Compound	Symmetry	Functional	Heat of formation [eV atom⁻¹]
Ag1 Cu2 Ru5	Cm	DFT-HSE06	0.38